According to PBEsol ΔSCF on r²SCAN+rVV10 geometries, a surface Hf atom (bonded to 5 O and N, and to O of the adsorbate; 1.2 Å below the adsorbate-free surface's top heavy atom) beside the adsorbed product of the step N-H* + MoO2Cl2 → N-MoO2Cl* + HCl on aminated monoclinic HfO2(001), with 3.8 bridging NH2 and 3.8 bridging OH per nm² (coverage 0.95 per nm²) (remark: its lab check passed, but had no case like this; the surface is metastable, as it has a lower form; the product may have lower forms; less sure for a transition metal in a compound) has a Hf 4f7/2 binding energy shift relative to the substrate peak of -0.29 eV.